Within ωB97M-V//r2SCAN+rVV10, bis(ethylcyclopentadienyl)ruthenium adsorbed on a full inhibitor layer of aniline (bound by aniline + OH* → C6H6N* + H2O; 4.2 per nm²), less one molecule per cell, on a-HfO₂ slab with 6.7 surface OH per nm² (1.19 nm² cell) (remark: not checked against measurements; one patch of a glass that a learned potential made) is found to have a molecular adsorption energy (negative if bound) of -0.94 eV.
Within r2SCAN+rVV10, GeH4 adsorbed on methylated amorphous SiO2 (a model of SiOCH), with 2.8 Si-CH3 and 1.4 OH per nm² (1.45 nm² cell) (remark: not checked against measurements; one patch of a glass that a learned potential made; the slab may have a lower form) is found to have a molecular adsorption energy (negative if bound) of -0.29 eV.
Within rev-vdW-DF2//r2SCAN+rVV10, tetrakis(dimethylamido)hafnium adsorbed on a full inhibitor layer of aniline (bound by aniline → C6H6N* + ½ H2; 4.5 per nm²), less one molecule per cell, on clean TiN (100) facet (1.78 nm² cell) (remark: not checked against measurements) is found to have a molecular adsorption energy (negative if bound) of -0.59 eV.
Trimethylindium adsorbed on amorphous Al2O3 with 7.2 OH per nm² (1.11 nm² cell) was studied in HSE06-D3(BJ)//r2SCAN+rVV10 (remark: not checked against measurements; includes a surface proton's move; one patch of a glass that a learned potential made; the slab has a lower form), where its molecular adsorption energy (negative if bound) equals -1.37 eV.
Within optB88-vdW//r2SCAN+rVV10, HfCl4 adsorbed on a full inhibitor layer of 2,2,6,6-tetramethyl-3,5-heptanedione (enol) (bound by Hthd → C11H19O2* + ½ H2; 1.3 per nm²) on clean W(110) (1.48 nm² cell) (remark: not checked against measurements; it binds more strongly between the inhibitors) is found to have a molecular adsorption energy (negative if bound) of -0.67 eV.
Within optB88-vdW//r2SCAN+rVV10, tricarbonyl(2,3-dimethylbutadiene)ruthenium adsorbed on a full inhibitor layer of acetylacetone (enol) (bound by Hacac → C5H7O2* + ½ H2; 2.7 per nm²), less one molecule per cell, on clean Cu(111) (1.48 nm² cell) (remark: not checked against measurements; the inhibitors move aside, over an unknown barrier) is found to have a molecular adsorption energy (negative if bound) of -1.15 eV.
MoO2Cl2 adsorbed on a full inhibitor layer of butanoic acid (bound by nPrCOOH + NH2* → C4H7O2* + NH3; 4.3 per nm²), less one molecule per cell, on a-Si₃N₄ slab terminated by NH₂ (4.3 nm⁻²) and NH (4.3 nm⁻²) (1.16 nm² cell) was studied in ωB97M-V//r2SCAN+rVV10 (remark: not checked against measurements; one patch of a glass that a learned potential made; the slab has a lower form), where its molecular adsorption energy (negative if bound) equals -0.88 eV.
Tetrakis(dimethylamido)hafnium adsorbed on a full inhibitor layer of (dimethylamino)trimethylsilane (bound by SiMe3(NMe2) + H* → SiC3H9* + C2H7N; 3.4 per nm²) on a-InGaZnO₄ slab with 6.9 surface OH per nm² (1.16 nm² cell) was studied in rev-vdW-DF2//r2SCAN+rVV10 (remark: not checked against measurements; one patch of a glass that a learned potential made; the slab has a lower form), where its molecular adsorption energy (negative if bound) equals -0.56 eV.
Within RPBE//r2SCAN+rVV10, (2,4-dimethylpentadienyl)(ethylcyclopentadienyl)ruthenium adsorbed on clean Mo(110) (1.12 nm² cell) (remark: not checked against measurements; crowded by its periodic images; the adsorbed molecule has a nearly broken bond) is found to have a molecular adsorption energy (negative if bound) of -0.27 eV.
Within optB88-vdW//r2SCAN+rVV10, PCl3 adsorbed on (110)-oriented silicon terminated with one hydrogen per topmost surface atom (1.25 nm² cell) (remark: not checked against measurements) is found to have a molecular adsorption energy (negative if bound) of -0.40 eV.
Bis(cyclopentadienyl)ruthenium adsorbed on a full inhibitor layer of trimethoxy(propyl)silane (bound by Si(nPr)(OMe)3 → SiC6H15O3* + ½ H2; 1.9 per nm²), less one molecule per cell, on clean Ru(0001) (1.57 nm² cell) was studied in optB88-vdW//r2SCAN+rVV10 (remark: not checked against measurements; it binds more strongly between the inhibitors), where its molecular adsorption energy (negative if bound) equals -1.16 eV.
Bis(ethylcyclopentadienyl)ruthenium adsorbed on a full inhibitor layer of trimethoxy(propyl)silane (bound by Si(nPr)(OMe)3 + H* → SiC5H13O2* + CH4O; 2.0 per nm²), less one molecule per cell, on a-WO₃ with 4.1 OH/nm² (W native oxide model) (1.46 nm² cell) was studied in optB88-vdW//r2SCAN+rVV10 (remark: not checked against measurements; one patch of a glass that a learned potential made), where its molecular adsorption energy (negative if bound) equals -1.40 eV.
Within rev-vdW-DF2//r2SCAN+rVV10, trimethoxy(propyl)silane adsorbed on AlN(0001) with 3/4 ML NH₂ and 1/4 ML NH₃ on the top-layer Al atoms (1.00 nm² cell) (remark: not checked against measurements; the polar slab has an unscreened field) is found to have a molecular adsorption energy (negative if bound) of -0.72 eV.
Tetraisopropoxohafnium adsorbed on Cu₂O(100) with bridging OH at an areal density of 5.6/nm², standing in for copper's native oxide (1.43 nm² cell) was studied in HSE06-D3(BJ)//r2SCAN+rVV10 (remark: not checked against measurements; crowded by its periodic images; includes a rearrangement of the surface), where its molecular adsorption energy (negative if bound) equals -1.74 eV.
Trichloro(cyclopentadienyl)hafnium adsorbed on hydroxylated monoclinic ZrO2(-111), with 4.5 bridging OH per nm² (1.33 nm² cell) was studied in optB88-vdW//r2SCAN+rVV10 (remark: not checked against measurements; includes a rearrangement of the surface), where its molecular adsorption energy (negative if bound) equals -2.70 eV.
Tricarbonyl(trimethylenemethane)ruthenium adsorbed on a full inhibitor layer of aniline (bound by aniline + OH* → C6H6N* + H2O; 3.9 per nm²), less one molecule per cell, on amorphous Ta2O5 with 4.7 OH per nm² (1.27 nm² cell) was studied in ωB97M-V//r2SCAN+rVV10 (remark: not checked against measurements; one patch of a glass that a learned potential made; the slab has a lower form), where its molecular adsorption energy (negative if bound) equals -0.72 eV.
Within ωB97M-V//r2SCAN+rVV10, tricarbonyl(trimethylenemethane)ruthenium adsorbed on a full inhibitor layer of butylphosphonic acid (bound by BuPO3H2 + OH* → PC4H10O3* + H2O; 3.4 per nm²) on a-TiO₂ slab with 4.1 surface OH per nm² (1.46 nm² cell) (remark: not checked against measurements; one patch of a glass that a learned potential made) is found to have a molecular adsorption energy (negative if bound) of -0.79 eV.
Within HSE06-D3(BJ)//r2SCAN+rVV10, MoO2Cl2 adsorbed on amorphous MoO₃ slab with a surface OH density of 4.1 per nm², modeling the native oxide on molybdenum (1.46 nm² cell) (remark: not checked against measurements; one patch of a glass that a learned potential made) is found to have a molecular adsorption energy (negative if bound) of -0.81 eV.